Simulation summary

crystal; symmetry; case; functional; remark; result
short-circuited Mo(110)/HfO2(001)/Mo(110) capacitor with a polar Pca2_1 film; -; 8 cation planes thick, bcc Mo strained to fit the film, abrupt single-domain model, polarization counted from cubic fluorite, with 1/2 H added for each outermost cation at its top interface, polarized toward the top interface, at the interface that the polarization points toward; r2SCAN+rVV10; not checked against measurements; "areal density of H(film)–Mo(electrode) contacts 6.4 per nm²; shortest contact distance between film H and electrode Mo atoms 1.78 Å; average H(film)–Mo(electrode) contact distance 1.91 Å; areal density of O(film)–Mo(electrode) contacts 8.9 per nm²; shortest contact distance between film O and electrode Mo atoms 2.07 Å; average O(film)–Mo(electrode) contact distance 2.16 Å"
substrate-free 1L 2H-MoSe2 containing an intralayer Cu interstitial; -; -; r2SCAN+rVV10; "the same atoms are lower as another defect; not checked against measurements"; E_form (neutral, fcc Cu reference) 4.84 eV
Si₂Ge≡Si• defect at the SiO2/Si0.75Ge0.25(110) interface, Si0.75Ge0.25 pseudomorphic to Si; -; 0.8 Å into the Si0.75Ge0.25 from interface 2, total charge 0, reaction: Si• + H2O → Si-OH + H; HSE06; "one path at one site in one model; the bonds that change differ from those named; the released atom ends up bonded, not free; an end point may not be fully relaxed; not checked against measurements"; ETS − EFS 0.42 eV
Rh(111) (clean surface); -; "surface Rh atom (bonded to 9 Rh, and to Ti of the adsorbate; 0.1 Å above the adsorbate-free surface's top heavy atom) beside reacted TiI4 (split into I3Ti (on Rh) and I (on Rh)), surface coverage 1.01 nm⁻²"; PBEsol ΔSCF on r2SCAN+rVV10 geometries; "its lab check passed, but had no case like this; other products may be lower"; "EB(Rh 3d5/2) (EF = 0, calibrated to one experimental line) 307.07 eV; binding energy offset of the rhodium 3d5/2 photoemission peak from the substrate's own peak -0.14 eV"
B4 ZnO; -; migration of the Ni interstitial, path: the lowest for long-range travel within one plane, charge +2; PBEsol; "a rival form or path lies close; the supercell may bias an open shell's anisotropy; a doubtful electronic state; not checked against measurements"; "rate of change of the diffusion barrier with equibiaxial tensile strain in the (001) plane -18 meV/%; min. dE_m/dε over orientations (uniaxial stress ∥ [100], tensile ε > 0) -20 meV/%; upper limit over orientations of the slope of hopping barrier versus tensile strain, uniaxial loading along [100] 10 meV/%"
MoOCl4* → MoOCl3* + Cl* on Mo(321) precovered with 7.2 CO/nm²; -; in-plane cell area 1.11 nm²; r2SCAN+rVV10//rev-vdW-DF2; "the same calculation in rev-vdW-DF2 missed its lab check on clean surfaces' barriers; the layer rearranges into a higher form than its reference, and a lower one may exist"; transition-state energy relative to that on the clean surface, both referenced to the gas phase 3.05 eV
Al dangling bond (backed by three N) with added OH near the interface of Si3N4 on the polar faces of Al0.25Ga0.75N; -; in the Al0.25Ga0.75N layer, 0.7 Å from its metal-polar (0001) boundary with Si3N4 (interface 1); r2SCAN; "one site in one model; the site was built around H, so may be tight; a lower structure may be missing; its depth differs with its charge; not checked against measurements"; "OH binding energy (positive = bound) vs. the free radical, charge state 0 before and after 5.53 eV; OH dissociation energy to the free OH radical, Fermi level at the valence-band edge of Al0.25Ga0.75N 3.01 eV; E_bind (gas-phase OH radical reference, >0 = bound), EF at midgap of Al0.25Ga0.75N 4.46 eV; ΔEb (positive if bound) relative to a free OH radical for EF = E_CBM(Al0.25Ga0.75N) 5.53 eV"
monoclinic ZrO2; P21/c; Ge on Zr's site next to Si on Zr's site, in its lowest form at each charge; HSE06; "its two charges lie on unlike sites or axes; not checked against measurements"; "CTL (0/-2) referenced to the valence band edge, cell volume changed hydrostatically by -1.5% 3.919 eV; CTL (0/-2) referenced to the valence band edge, cell volume changed hydrostatically by +1.5% 3.614 eV; CTL (0/-2) referenced to the valence band edge, -2% in-plane biaxial strain on (001) 4.104 eV; CTL (0/-2) referenced to the valence band edge, +2% in-plane biaxial strain on (001) 3.488 eV; (0/-2) charge transition level above the VBM at -1% strain under uniaxial stress along [100] 3.818 eV; (0/-2) charge transition level above the VBM at +1% strain under uniaxial stress along [100] 3.696 eV"